First-principles data

Q: What does r2SCAN with HSE06 band edges give for a P substitutional on O (PO) in tetragonal lead(II) titanate (Wyckoff site 1b, CN = 1 (Ti), d$_{avg}$ = 1.76 Å, elemental reservoirs) (remark: an unsure finite-size correction; a lower state may be missing; not checked against measurements)?
A: The formation energy with the Fermi level at midgap is 5.20 eV and the energetically most favorable charge state, Fermi level halfway between VBM and CBM is 7 e.

Task: estimate the rev-vdW-DF2 with HSE06 band edges result for interstitial B in hexagonal La2O3 (P-3m1) (with the pure elements as reservoirs) (remark: a lower state may be missing; not checked against measurements).
Answer: formation energy with the Fermi level at midgap -0.05 eV and energetically most favorable charge state, Fermi level halfway between VBM and CBM 3 e

Task: estimate the rev-vdW-DF2 with HSE06 band edges result for Cr at an interstitial site ($\mathrm{Cr_{i}}$) in ScAl$_7$N$_8$ (Cm) (ordered structure, atoms exchanged with the bulk elements) (remark: a lower state may be missing; an unsure finite-size correction; not checked against measurements).
Answer: formation energy with the Fermi level at midgap 5.02 eV and energetically most favorable charge state, Fermi level halfway between VBM and CBM 2 e

Q: What does rev-vdW-DF2 with HSE06 band edges give for Te at a substitutional site (TeC) in cubic diamond (carbon) (μ$_i$ = μ$_i$(pure element) for every species) (remark: not converged with the cell's size; an unsure finite-size correction; not checked against measurements)?
A: The formation energy with the Fermi level at midgap is 18.74 eV and the energetically most favorable charge state, Fermi level halfway between VBM and CBM is 2 e.

Q: What does rev-vdW-DF2 with HSE06 band edges give for Ti at an interstitial site ($\mathrm{Ti_{i}}$) in B3 aluminium antimonide (μ$_i$ = μ$_i$(pure element) for every species) (remark: a lower state may be missing; not checked against measurements)?
A: The formation energy with the Fermi level at midgap is 1.39 eV and the energetically most favorable charge state, Fermi level halfway between VBM and CBM is 1 e.

Task: estimate the r2SCAN+rVV10 with HSE06 band edges result for Ru at an interstitial site ($\mathrm{Ru_{i}}$) in γ-indium(II) selenide (R3m) (μ$_i$ = μ$_i$(pure element) for every species) (remark: a lower state may be missing; not checked against measurements).
Answer: formation energy with the Fermi level at midgap 1.93 eV and energetically most favorable charge state, Fermi level halfway between VBM and CBM 0.00 e

Q: What does rev-vdW-DF2 with HSE06 band edges give for interstitial W in Ta3N5 (Cmcm) (with the pure elements as reservoirs) (remark: a lower state may be missing; an unsure finite-size correction; not checked against measurements)?
A: The formation energy with the Fermi level at midgap is -0.02 eV and the energetically most favorable charge state, Fermi level halfway between VBM and CBM is 5 e.

Task: estimate the HSE06 result for a Gd substitutional on Cu (GdCu) in red copper oxide (Pn$\bar{3}$m) (μ$_i$ = μ$_i$(pure element) for every species) (remark: the guest's 4f shell is frozen; not checked against measurements).
Answer: formation energy with the Fermi level at midgap -2.30 eV, energetically most favorable charge state, Fermi level halfway between VBM and CBM 2 e, E$_f$(q = +2, E$_F$ = E$_{VBM}$) -4.33 eV and E$_f$(q = +1, E$_F$ = E$_{VBM}$) -2.99 eV

Q: What does rev-vdW-DF2 with HSE06 band edges give for a Zn substitutional on C (ZnC) in 4H-carborundum (Wyckoff site 2b, CN = 4 (Si), d$_{avg}$ = 1.88 Å, elemental reservoirs) (remark: not checked against measurements)?
A: The formation energy with the Fermi level at midgap is 7.10 eV and the energetically most favorable charge state, Fermi level halfway between VBM and CBM is 1 e.

Q: What does rev-vdW-DF2 with HSE06 band edges give for Al at an interstitial site ($\mathrm{Al_{i}}$) in molybdenite (moly disulfide) (P6$_3$/mmc) (μ$_i$ = μ$_i$(pure element) for every species) (remark: a lower state may be missing; not checked against measurements)?
A: The formation energy with the Fermi level at midgap is 1.11 eV and the energetically most favorable charge state, Fermi level halfway between VBM and CBM is 1 e.

Task: estimate the HSE06 result for Ti on Zr's site in ZrO2 (Pca21) (with the pure elements as reservoirs) (remark: a hybrid suits this metal reservoir poorly; not checked against measurements).
Answer: formation energy with the Fermi level at midgap 1.75 eV, energetically most favorable charge state, Fermi level halfway between VBM and CBM 0.00 e, E$_f$(q = +2, E$_F$ = E$_{VBM}$) -0.35 eV, E$_f$(q = 0, E$_F$ = E$_{VBM}$) 1.75 eV, E$_f$(q = -1, E$_F$ = E$_{VBM}$) 5.48 eV and E$_f$(q = -2, E$_F$ = E$_{VBM}$) 10.44 eV

Q: What does rev-vdW-DF2 with HSE06 band edges give for Br at a substitutional site (BrSi) in diamond cubic elemental silicon (Fd$\bar{3}$m) (μ$_i$ = μ$_i$(pure element) for every species) (remark: not checked against measurements)?
A: The formation energy with the Fermi level at midgap is 2.64 eV and the energetically most favorable charge state, Fermi level halfway between VBM and CBM is 1 e.

Task: estimate the rev-vdW-DF2 with HSE06 band edges result for a vanadium substitutional on Ti in rutile titanium(IV) oxide (P4$_2$/mnm) (μ$_i$ = μ$_i$(pure element) for every species) (remark: not checked against measurements).
Answer: formation energy with the Fermi level at midgap 1.75 eV and energetically most favorable charge state, Fermi level halfway between VBM and CBM 1 e

Q: What does r2SCAN+rVV10 with HSE06 band edges give for an Y substitutional on Sb (YSb) in orthorhombic diantimony triselenide (4c site, 6 selenium neighbours, average distance 2.95 Å, chemical potentials fixed at the pure-element values) (remark: not checked against measurements)?
A: The formation energy with the Fermi level at midgap is -4.51 eV and the energetically most favorable charge state, Fermi level halfway between VBM and CBM is 0.00 e.

Q: What does r2SCAN with HSE06 band edges give for a Cd substitutional on Hf (CdHf) in o-hafnium(IV) oxide (Pca2$_1$) (μ$_i$ = μ$_i$(pure element) for every species) (remark: not checked against measurements)?
A: The formation energy with the Fermi level at midgap is 7.38 eV and the energetically most favorable charge state, Fermi level halfway between VBM and CBM is -2 e.

Task: estimate the HSE06 result for a H substitutional on As (HAs) in In$_3$AlAs$_4$ (P$\bar{4}$3m) (ordered structure, atoms exchanged with the bulk elements) (remark: not checked against measurements).
Answer: formation energy with the Fermi level at midgap 2.53 eV, energetically most favorable charge state, Fermi level halfway between VBM and CBM 0.00 e, E$_f$(q = +2, E$_F$ = E$_{VBM}$) 1.55 eV and E$_f$(q = 0, E$_F$ = E$_{VBM}$) 2.53 eV

Q: What does rev-vdW-DF2 with HSE06 band edges give for a N substitutional on O (NO) in LiNbO3-type lithium metatantalate (μ$_i$ = μ$_i$(pure element) for every species) (remark: not checked against measurements)?
A: The formation energy with the Fermi level at midgap is 4.69 eV and the energetically most favorable charge state, Fermi level halfway between VBM and CBM is -1 e.

Task: estimate the rev-vdW-DF2 with HSE06 band edges result for Mn on Si's site in zinc-blende GeSi (F-43m) (with the pure elements as reservoirs) (remark: not checked against measurements).
Answer: formation energy with the Fermi level at midgap 1.72 eV and energetically most favorable charge state, Fermi level halfway between VBM and CBM 0.00 e

Task: estimate the r2SCAN with HSE06 band edges result for an As substitutional on Nb (AsNb) in B-diniobium pentoxide (C2/c) (μ$_i$ = μ$_i$(pure element) for every species) (remark: not checked against measurements).
Answer: formation energy with the Fermi level at midgap 6.62 eV and energetically most favorable charge state, Fermi level halfway between VBM and CBM 0.00 e

Q: What does HSE06 give for a Ni substitutional on Al (NiAl) in YAG (yttrium aluminium garnet) (Ia$\bar{3}$d) (16a site, 6-fold coordinated by O, average neighbour distance 1.92 Å, with elemental reservoirs) (remark: a hybrid suits this metal reservoir poorly; not checked against measurements)?
A: The formation energy with the Fermi level at midgap is 4.82 eV, the energetically most favorable charge state, Fermi level halfway between VBM and CBM is -1 e, the E$_f$(q = +1, E$_F$ = E$_{VBM}$) is 4.39 eV, the E$_f$(q = 0, E$_F$ = E$_{VBM}$) is 5.87 eV and the E$_f$(q = -1, E$_F$ = E$_{VBM}$) is 7.96 eV.

Q: What does r2SCAN with HSE06 band edges give for Gd on Zr's site in HfZrO4 (P21) (an ordered alloy, with the pure elements as reservoirs) (remark: the guest's 4f shell is frozen; not checked against measurements)?
A: The formation energy with the Fermi level at midgap is 0.91 eV and the energetically most favorable charge state, Fermi level halfway between VBM and CBM is -1 e.

Q: What does HSE06 give for Ge on Cd's site in wurtzite CdS (P63mc) (with the pure elements as reservoirs) (remark: not checked against measurements)?
A: The formation energy with the Fermi level at midgap is 1.24 eV, the energetically most favorable charge state, Fermi level halfway between VBM and CBM is 2 e, the E$_f$(q = +2, E$_F$ = E$_{VBM}$) is -0.99 eV and the E$_f$(q = 0, E$_F$ = E$_{VBM}$) is 2.01 eV.

Q: What does rev-vdW-DF2 with HSE06 band edges give for a Cu substitutional on In (CuIn) in wurtzite indium mononitride (P6$_3$mc) (μ$_i$ = μ$_i$(pure element) for every species) (remark: an unsure finite-size correction; not checked against measurements)?
A: The formation energy with the Fermi level at midgap is 2.61 eV and the energetically most favorable charge state, Fermi level halfway between VBM and CBM is 2 e.

Task: estimate the HSE06 result for B on Te's site in α-TeO2 (P41212) (with the pure elements as reservoirs) (remark: not checked against measurements).
Answer: formation energy with the Fermi level at midgap -2.83 eV, energetically most favorable charge state, Fermi level halfway between VBM and CBM -1 e, E$_f$(q = +1, E$_F$ = E$_{VBM}$) -2.41 eV and E$_f$(q = -1, E$_F$ = E$_{VBM}$) -0.73 eV